| crystal | symmetry | system | functional | calculated band gap [eV] |
|---|---|---|---|---|
| Cr5Al2CN2 | R-3m | spins ferromagnetic | HSE06 | 0.00 |